DFT results

Within RPBE//rev-vdW-DF2, I transfer from adsorbed CH₃CH₂I to the surface, leaving adsorbed C₂H₅, on Ir(111) already bearing 1.9 MeCp ligands per square nanometer (1.61 nm² cell) (remark: not checked against measurements) is found to have a reaction energy at infinite separation of the adsorbed species of -0.94 eV.